Compound & Space group & Case & Theory & Result \\
\hline
IrP$_3$O$_9$ & Cc, no. 9 & - & r2SCAN & V$_{zz}$ at the Ir nucleus 2.31 ×10²¹ V/m²; electric field gradient asymmetry η at the iridium nucleus 0.34; absolute value of eQV_zz/h at the iridium nucleus 45.5 MHz; frequency of the uppermost Ir NQR line 23.2 MHz \\
Ca$_4$SnSe$_5$ & C2/m, no. 12 & conduction electrons & HSE06+SOC & (PF/τ)_max (600 K, abs(S) ≥ 100 μV/K) 31 ×10¹⁰ W/(m K² s) \\
HfFeGa$_5$ & P4/mmm, no. 123 & - & r2SCAN+SOC & magnetocrystalline anisotropy energy per unit volume -0.78 MJ/m³; MAE -0.55 meV per magnetic atom \\
Ti$_6$IrGa$_3$ & P2$_1$/m, no. 11 & - & r2SCAN & V$_{zz}$ at the Ir nucleus 7.37 ×10²¹ V/m²; electric field gradient asymmetry η at the iridium nucleus 0.64; absolute value of eQV_zz/h at the iridium nucleus 145 MHz; frequency of the uppermost Ir NQR line 77.5 MHz \\